Simulation summary

Cu2AgS4 (P-3m1) was studied in a learned potential, on a structure that the potential relaxed and DFT didn't, where its volume of the MLFF-optimized structure without DFT optimization equals 18.57 Å^3/atom, its formation energy from a machine-learning potential on its own relaxed structure without DFT relaxation equals -0.022 eV per atom and its machine-learned force field energy above the hull of competing phases (MLFF-optimised geometry, not optimised by DFT) equals 140 meV per atom.
Within PBE linear response, mean field, IrFe2Si (F-43m) (transition: Curie) is found to have a T_C^MFA (linear response) of 1357 K.
Within HSE06, MnRb2S2 (Ibam) is found to have a calculated electronic band gap of 3.5 eV.
CrVC2 (R-3m) was studied in r2SCAN, where its volume per atom equals 9 Å^3/atom.
Within r2SCAN, ZnMgTh6C2 (Fm-3m) is found to have a calculated electronic band gap of 0.0 eV.
AuCsSe3 (C2/c) was studied in PBE, where its D_calc equals 5.39 g cm⁻³, its decomposition energy ΔE_d (compound minus competing phases) equals -3 meV per atom and its cohesion energy equals 2.83 eV per atom.
PdBaCsS7 (Cm) was studied in r2SCAN+rVV10, where its magnetic moment equals 0.0 μ_B/atom.
Al2Sr3Ge2 (Immm) was studied in r2SCAN, where its E_f equals -0.6 eV per atom.
Within r2SCAN+U, Pd2MnF6 (P-31m) is found to have a volume per atom of 13 Å^3/atom.
LaNaSe2 (R-3m) was studied in r2SCAN+rVV10, where its E_f equals -2.0 eV per atom.
AlNiLa2O6 (P21/c) was studied in PBEsol+DMFT at 600 K, paramagnetic, where its largest instantaneous local magnetic moment along one axis from DMFT equals 1.75 Bohr magnetons, its maximum persistent local moment μ_loc (one Cartesian component, paramagnetic DMFT) equals 1.6 Bohr magnetons and its DMFT band gap in the paramagnetic phase equals 0.9 eV.
AgBaYTe3 (Cmcm) was studied in HSE06, where its calculated direct gap E_g^dir equals 1.70 eV.